OFR2 gives HfZr₃NbN₅ (space group Cm, No. 8) an electronic DOS in a window of about ±0.4 eV centered on the Fermi energy of 0.341 states/eV per atom.
GGA-PBEsol gives an Y atom occupying a U lattice site (18-fold site) in UCo₄B (space group P6/mmm, No. 191) (substitution level 1/6) (remark: doubtful) an electronic DOS in a window of about ±0.4 eV centered on the Fermi energy of 1.185 states/eV per atom, a spin polarization near E_F of -29.86 %, a total spin moment per cell of 5.953 Bohr magnetons and a max. atomic spin moment m_s of 1.113 Bohr magnetons.
SCAN+rVV10 predicts that a neutral Ti-on-Rh antisite defect in TiRhP (space group P31m, No. 157) (periodic cell with 27 atoms) has an electronic DOS in a window of about ±0.4 eV centered on the Fermi energy of 0.612 states/eV per atom.
SG4 predicts that a Ta atom occupying a Nb lattice site (next to 3 Hf, 3 Mo and 6 Nb) in Hf₃Nb₂Mo₃C₄ (space group P3m1, No. 156) (dopant: Ta, 25%) has an electronic DOS in a window of about ±0.4 eV centered on the Fermi energy of 0.694 states/eV per atom.
GGA-PBEsol gives a neutral vacant Sn site in Ba₃Sn₂BiO₉ (space group P3̄m1, No. 164) (periodic cell with 30 atoms) (remark: doubtful: a missing or small moment may come from starting with too little spin, or none) an electronic DOS in a window of about ±0.4 eV centered on the Fermi energy of 0.589 states/eV per atom.
HSE gives a Cl atom occupying a C lattice site in Ti₂W₄CN₅ (space group P3m1, No. 156) (substitution level 1/4) (remark: doubtful: this method may have relaxed the cell to another structure than the given one) an electronic DOS in a window of about ±0.4 eV centered on the Fermi energy of 0.207 states/eV per atom.
GGA-PBEsol predicts that Br substituting for B (site 2 of 3) in YB4 (space group P4/mbm) (1 in 32) has an electronic DOS in a window of about ±0.4 eV centered on the Fermi energy of 0.161 states/eV per atom.
GGA-PBEsol predicts that a S atom occupying a Sb lattice site in In₄N₂PSb (space group Amm2, No. 38) (substitution level 1/4) has an electronic DOS in a window of about ±0.4 eV centered on the Fermi energy of 0.190 states/eV per atom.
LDA gives a neutral vacant Ti site (next to 6 N) in Ti₃CN₂ (space group P4/nmm, No. 129) (periodic cell with 48 atoms) an electronic DOS in a window of about ±0.4 eV centered on the Fermi energy of 0.319 states/eV per atom.
GGA-PBEsol gives a Fe atom occupying a Ti lattice site (8-fold site) in Ti₅Ge₃ (space group P6₃/mcm, No. 193) (substitution level 1/20) an electronic DOS in a window of about ±0.4 eV centered on the Fermi energy of 0.778 states/eV per atom, a spin polarization near E_F of 1.61 % and a max. atomic spin moment m_s of 1.610 Bohr magnetons.
optB88-vdW gives the neutral O self-interstitial in LaPd₂O₄ (space group I4₁/a, No. 88) (periodic cell with 28 atoms) an electronic DOS in a window of about ±0.4 eV centered on the Fermi energy of 0.543 states/eV per atom.
r²SCAN predicts that a Ni atom occupying an Ag lattice site in BaSrPdAg (space group F4̄3m, No. 216) (substitution level 1/8) has an electronic DOS in a window of about ±0.4 eV centered on the Fermi energy of 0.485 states/eV per atom.